With HSE06, we obtain for MgZnTe$_2$ (R3m) (carriers: electrons) a HSE06 conduction-band effective mass in the light-mass direction of 0.13 m₀, a largest principal electron effective mass (HSE06) of 0.22 m₀, an assured DOS mass m$_d$* for electrons from HSE06 of 0.15 m₀, an electron complexity factor (HSE06) of 1, an assured electron complexity factor (HSE06) of 1 and a min[E$_{CB2}$(k) − E$_{CB1}$(k)] for k near the CBM (HSE06) of 1.42 eV.